1. gaseous OsCp⁻, triplet, anion of: (cyclopentadienyl)osmium: ωB97X-D3(BJ) (remark: a ground state's spin is unsure) Hirshfeld charge on the Os atom -0.43 e, Hirshfeld charge on the cyclopentadienyl ligand -0.57 e, Hirshfeld spin population on the Os atom 1.73, Hirshfeld spin population on the cyclopentadienyl ligand 0.27
2. gaseous OsBr, name: osmium monobromide: ωB97X-D3(BJ) Hirshfeld charge on the Os atom 0.11 e, Hirshfeld charge on the Br atom -0.11 e, Hirshfeld spin population on the Os atom 2.79, Hirshfeld spin population on the Br atom 0.21
3. gaseous OsOCl2⁻, doublet, anion of: dichlorooxoosmium: ωB97X-D3(BJ) Hirshfeld charge on the Os atom 0.01 e, Hirshfeld charge on the O atom -0.35 e, Hirshfeld charge on each Cl atom -0.33 e, Hirshfeld spin population on the Os atom 0.72, Hirshfeld spin population on the O atom 0.22, Hirshfeld spin population on each Cl atom 0.03
4. gaseous OsBr⁻, quintet, anion of: osmium monobromide: ωB97X-D3(BJ) Hirshfeld charge on the Os atom -0.55 e, Hirshfeld charge on the Br atom -0.45 e, Hirshfeld spin population on the Os atom 3.77, Hirshfeld spin population on the Br atom 0.23
5. gaseous OsMe4⁺, doublet, cation of: tetramethylosmium: ωB97X-D3(BJ) Hirshfeld charge on the Os atom 0.60 e, Hirshfeld charge on each methyl ligand 0.10 e, Hirshfeld spin population on the Os atom 0.85, Hirshfeld spin population on each methyl ligand 0.04
6. gaseous Os(OH)2⁺, doublet, cation of: dihydroxoosmium: ωB97X-D3(BJ) (remark: a ground state's spin is unsure) Hirshfeld charge on the Os atom 0.68 e, Hirshfeld charge on each hydroxo ligand 0.16 e, Hirshfeld spin population on the Os atom 1.04, Hirshfeld spin population on each hydroxo ligand -0.02
7. gaseous OsO2Cl⁻, singlet, anion of: chlorodioxoosmium: ωB97X-D3(BJ) Hirshfeld charge on the Os atom 0.15 e, Hirshfeld charge on each O atom -0.40 e, Hirshfeld charge on the Cl atom -0.34 e
8. gaseous OsS3, name: osmium trisulfide: ωB97X-D3(BJ) Hirshfeld charge on the Os atom 0.17 e, Hirshfeld charge on each S atom -0.06 e